| crystal | space group | case | theory | nearest-neighbor Be-Se distance (charge state 0) [Å] | displacement of Be from the lattice site in charge state 0 [Å] | nearest-neighbor Be-Se distance (charge state -2) [Å] | displacement of Be from the lattice site in charge state -2 [Å] |
|---|---|---|---|---|---|---|---|
| cristobalite-like GeSe₂ | I4̄2d, no. 122 | substitutional Be on the Ge site | DD-RSH-CAM | 2.11 | 0.67 | 2.21 | 0.00 |